Calculated properties

[PET-OMAD-S (machine-learned potential)] NbV2Mo (P4/mmm): wavenumber of the lowest-lying optical phonon at the Brillouin zone centre (negative if imaginary) = 123.3 1/cm
[r2SCAN] Mn₂TiS₄ (No. 8) (remark: doubtful): wavenumber of the lowest-lying optical phonon at the Brillouin zone centre (negative if imaginary) = 96.09 1/cm
[PBEsol] RbAgGaF₆ (No. 5): wavenumber of the lowest-lying optical phonon at the Brillouin zone centre (negative if imaginary) = 47.10 1/cm
[SevenNet-l3i5 (machine-learned potential)] In₆P₅As (No. 5): wavenumber of the lowest-lying optical phonon at the Brillouin zone centre (negative if imaginary) = 73.01 1/cm
[PBEsol] CaHf₂Ir₂ (No. 139): wavenumber of the lowest-lying optical phonon at the Brillouin zone centre (negative if imaginary) = 106.1 1/cm
[PBEsol] RhPd₂In₆ (No. 164): wavenumber of the lowest-lying optical phonon at the Brillouin zone centre (negative if imaginary) = 41.56 1/cm
[SevenNet-l3i5+D3(BJ) (machine-learned potential)] InSbS (No. 8): wavenumber of the lowest-lying optical phonon at the Brillouin zone centre (negative if imaginary) = 35.36 1/cm
[MACE-MPA-0 (machine-learned potential)] CaPdIn₂ (No. 63): wavenumber of the lowest-lying optical phonon at the Brillouin zone centre (negative if imaginary) = 63.04 1/cm
[MACE-MPA-0 (machine-learned potential)] SrLa5Ag6 (Cmmm): wavenumber of the lowest-lying optical phonon at the Brillouin zone centre (negative if imaginary) = 31.26 1/cm
[MACE-MPA-0+D3(BJ) (machine-learned potential)] ScSb₅Se₃Te₆ (No. 8): wavenumber of the lowest-lying optical phonon at the Brillouin zone centre (negative if imaginary) = 35.59 1/cm
[SevenNet-l3i5 (machine-learned potential)] Sc₂Ni₆Si (No. 12): wavenumber of the lowest-lying optical phonon at the Brillouin zone centre (negative if imaginary) = 101.9 1/cm
[PBEsol] MgBiO₃ (No. 148): wavenumber of the lowest-lying optical phonon at the Brillouin zone centre (negative if imaginary) = 97.19 1/cm